Computed values

MgZnNF (space group P-6m2), -1% biaxial strain in the (0001) plane by DFT (PBEsol) => strain along the (0001) plane normal 0.539 %
NiBrI (space group R3m, #160), biaxial ε∥ = +4.5%, (0001) plane by rev-vdW-DF2 => strain along the (0001) plane normal -2.871 %
Sb2Se2Te (space group R-3m), +2% biaxial strain in the (0001) plane by PBE+D3(BJ) => strain along the (0001) plane normal -2.194 %
NbTiCrN3 (space group P3m1, #156), biaxial ε∥ = -2%, (0001) plane by DFT (PBEsol) => strain along the (0001) plane normal 1.997 %
ordered Ga0.5Al0.5N (space group P3m1, #156), biaxial ε∥ = +2%, (0001) plane by DFT (PBEsol) => strain along the (0001) plane normal -1.050 %
hcp Y, biaxial ε∥ = +2.4%, (0001) plane by DFT (PBEsol) => strain along the (0001) plane normal -1.328 %
NbVC2 (space group P-6m2, #187), biaxial ε∥ = -2%, (0001) plane by DFT (PBEsol) => strain along the (0001) plane normal 2.076 %
ordered In0.4Ga0.6P (space group R3m, #160), biaxial ε∥ = -2.25%, (0001) plane by DFT (PBEsol) => strain along the (0001) plane normal 1.209 %
ordered Ge0.375Si0.625 (space group P3m1, #156), biaxial ε∥ = -1.5%, (0001) plane by DFT (PBEsol) => strain along the (0001) plane normal 0.539 %
Li8HfO6 (space group R-3), +1.6% biaxial strain in the (0001) plane by DFT (PBEsol) => strain along the (0001) plane normal -0.933 %
GaLiSSe (space group P3m1, #156), biaxial ε∥ = -2%, (0001) plane by PBE+D3(BJ) => strain along the (0001) plane normal 0.889 %
MoTiN2 (space group P-6, #174), biaxial ε∥ = +0.8%, (0001) plane by DFT (r2SCAN) => strain along the (0001) plane normal -0.405 %
beta-H2CdO2, biaxial ε∥ = -0.8%, (0001) plane by PBE+D3(BJ) => strain along the (0001) plane normal 0.672 %
NiBr2 (space group R-3m, #166), biaxial ε∥ = +2.4%, (0001) plane by PBE+D3(BJ) => strain along the (0001) plane normal -1.551 %
ordered Ta0.25Nb0.75C (space group P-6m2, #187), biaxial ε∥ = +2.4%, (0001) plane by DFT (PBE) => strain along the (0001) plane normal -0.789 %
Pd2Na (space group P63/mmc), +2.4% biaxial strain in the (0001) plane by DFT (PBE) => strain along the (0001) plane normal -1.523 %
ordered Hf0.6Zr0.4N (space group R-3m, #166), biaxial ε∥ = -1%, (0001) plane by DFT (PBE) => strain along the (0001) plane normal 0.869 %
InNbS4 (space group P-6m2), +1.6% biaxial strain in the (0001) plane by PBE+D3(BJ) => strain along the (0001) plane normal -2.802 %
Sn3GeS2Se6 (space group P-3m1, #164), biaxial ε∥ = -0.8%, (0001) plane by PBE+D3(BJ) => strain along the (0001) plane normal 0.835 %
Al2GaAs3 (space group P3m1, #156), biaxial ε∥ = -1.2%, (0001) plane by DFT (PBEsol) => strain along the (0001) plane normal 0.649 %
Re3MoS4Te4 (space group R3m, #160), biaxial ε∥ = +3%, (0001) plane by DFT (PBE) => strain along the (0001) plane normal -2.290 %
AlHf5SiC3 (space group R3m, #160), biaxial ε∥ = +1%, (0001) plane by DFT (PBEsol) => strain along the (0001) plane normal -0.621 %
Sn4Si4C5Ge3 (space group P3m1, #156), biaxial ε∥ = +2.4%, (0001) plane by rev-vdW-DF2 => strain along the (0001) plane normal -0.403 %
CoRh7Ru6 (space group P3m1, #156), biaxial ε∥ = -2%, (0001) plane by DFT (PBE) => strain along the (0001) plane normal 1.255 %
Sc2Ge2Te5 (space group P-3m1), +1% biaxial strain in the (0001) plane by rev-vdW-DF2 => strain along the (0001) plane normal -0.677 %
NiCo3GeSi3 (space group R3, #146), biaxial ε∥ = +1%, (0001) plane by DFT (PBEsol) => strain along the (0001) plane normal -0.766 %
A-type Lu2O3 (space group P-3m1, #164), biaxial ε∥ = -1.5%, (0001) plane by DFT (PBEsol) => strain along the (0001) plane normal 1.695 %
Rb2CdHfSe4 (space group P-6m2), -0.75% biaxial strain in the (0001) plane by DFT (PBE) => strain along the (0001) plane normal 0.757 %
VInP2Br2 (space group P-6m2, #187), biaxial ε∥ = -1%, (0001) plane by PBE+D3(BJ) => strain along the (0001) plane normal 0.236 %
CdGeSb2Te5 (space group P3m1, #156), biaxial ε∥ = -2.25%, (0001) plane by rev-vdW-DF2 => strain along the (0001) plane normal 2.414 %
Al2NP (space group R3m, #160), biaxial ε∥ = +1.5%, (0001) plane by DFT (PBE) => strain along the (0001) plane normal -0.619 %
ordered Ge1.5Si1.5N4 (space group R3, #146), biaxial ε∥ = -1.6%, (0001) plane by DFT (LDA) => strain along the (0001) plane normal 0.872 %